Calculations on the equilibrium [CeF5(H2O)2]⁻ ⇌ [CeF5(OH)]²⁻ + H2O + H⁺ in aqueous solution with ωB97M-V/C-PCM//B3LYP-D4 with no outer waters and a literature proton hydration energy (remark: the same calculation in ωB97M-V/SMD missed its lab check) yield a negative base-10 logarithm of the acid dissociation constant at 25 °C of 8.0.

Calculations on the aqueous-phase conversion of [Pd(HSO4)(H2O)3]⁺ to [Pd(SO4)(H2O)3] with release of H⁺ (ligand, in any protonation state: sulfate) with ωB97M-V/SMD//B3LYP-D4 with 12 explicit outer waters (remark: this method missed its lab check; the method's mean absolute error on like measurements is 1.6 log units; a species often fell apart among outer waters) yield a negative base-10 logarithm of the acid dissociation constant at 25 °C of -6.2 and a standard Gibbs energy of reaction (Δ_rG°) at 25 °C of -35.5 kJ mol⁻¹.